Calculated properties

* CoRuVSi₃ (R3m), biaxial ε_∥ = +2%, (0001) plane: PBEsol minimum optical phonon frequency ω_min at the Γ point (imaginary modes negative) 110.3 cm⁻¹
* SrAgBi (P63/mmc): PBEsol minimum optical phonon frequency ω_min at the Γ point (imaginary modes negative) -30.13 cm⁻¹
* Cu₂MoTiGe₄ (P4mm): PBEsol minimum optical phonon frequency ω_min at the Γ point (imaginary modes negative) 102.9 cm⁻¹
* Al₂InFe (I4/mmm): SevenNet-0 (machine-learned potential) minimum optical phonon frequency ω_min at the Γ point (imaginary modes negative) 85.73 cm⁻¹